Simulation summary

* ZrF₄ in the amorphous phase, ligand transfer F* + Si(CH3)4 → CH3* + SiF(CH3)3, which hands CH3 to a top Zr atom (originally bonded to 6 F), surface area of 1.39 nm² per cell: r²SCAN+rVV10 (remark: one site of one small amorphous model) QTAIM charge of the reacting F atom in the transition state -0.81 e, QTAIM charge of the reacting Zr atom in the transition state 2.80 e, QTAIM charge of the reacting Si atom in the transition state 2.89 e, QTAIM charge of the reacting C atom in the transition state -0.55 e
* amorphous SiO₂ with 4.1×10¹⁴ F atoms/cm², ligand transfer F* + SiCl(CH3)3 → Cl* + SiF(CH3)3, which hands Cl to a top Si atom (originally bonded to 3 O and 1 F), surface area of 1.45 nm² per cell: r²SCAN+rVV10 (remark: one patch of a glass that a learned potential made; the surface is metastable, as it has a lower form) QTAIM charge of the reacting F atom in the transition state -0.89 e, QTAIM charge of the reacting Cl atom in the transition state -0.74 e